First-principles data

compound & symmetry & system & functional & remark & result \\
\hline
WMnO4 & Cmcm & - & DFT-HSE06 & not the ground state & net magnetization 0.83 μ_B/atom \\
Hg2OTe & I-42d & - & SevenNet-l3i5 (machine-learned potential) & doubtful: it relaxed to a cell whose proportions differ from the given one's by over 8% & bulk modulus B 61 GPa \\
LiTlCl4 & C2/m & - & r²SCAN+D3(BJ) & - & volume 23.7 A^3/atom \\
ZnHfO3 & R3c & - & mBJ & - & electron band mass 0.47 m₀ \\
MnAsTe2 & R-3m & superlattice period 1 + 1 & r²SCAN+SOC & - & net magnetization 1.14 μ_B/atom \\
Hf2IrPdSi2 & P21/c & superlattice period 2 + 2 & vdW-DF3-opt2 & doubtful: it includes the strain energy of another functional's geometry & E_f -1.01 eV/atom \\
Rb2SrCaP2 & P-4m2 & - & DFT-PBEsol & - & mh* (harmonic average over directions) 0.969 m₀; G_VRH 9.89 GPa; Young's modulus E in the Hill approximation 25.91 GPa; elastic stiffness constant C11 44.43 GPa; elastic stiffness constant C12 5.67 GPa; elastic stiffness constant C13 16.58 GPa \\
RbEuO2 & R-3m & - & DFT-HSE06 & - & net magnetization 1.50 μ_B/atom \\
MnRuP4 & P2/m & - & DFT-r2SCAN & - & P–neighbour distance averaged over the 4 closest atoms 2.310 Å \\
B2SbP & Pmc21 & - & DFT-PBEsol & doubtful: the gap is so narrow that the bands may be inverted & mh* (harmonic average over directions) 0.333 m₀ \\
SrCaIr2O6 & C2/m & superlattice period 2 + 2 & OFR2 & doubtful: it includes the strain energy of another functional's geometry & E_f -1.77 eV/atom \\
Co2TeSeS2 & P21 & superlattice period 2 + 2 & PBEsol+DMFT & doubtful: the result may owe much to the strain of another method's geometry & largest persistent d-electron local moment in the paramagnet 0.444 μB; quasiparticle mass renormalization 1.590 \\
Cr3Si-type Nb3Al & - & - & PBEsol+DMFT & - & largest persistent d-electron local moment in the paramagnet 0.194 μB; highest instantaneous on-site magnetic moment of the d electrons 1.745 μB; quasiparticle mass renormalization 1.140 \\
LaAuCuGaSn & Pma2 & 2 + 2 superlattice & DFT-PBEsol & - & volume 20.5 A^3/atom \\
ZrTiMn2Co2Ga2 & P-4m2 & superlattice period 2 + 2 & MACE-MPA-0 (machine-learned potential) & - & E_f -0.32 eV/atom \\
Mg2SiAl2 & P2/m & - & PET-OMAD-S (machine-learned potential) & - & E_f 0.05 eV/atom \\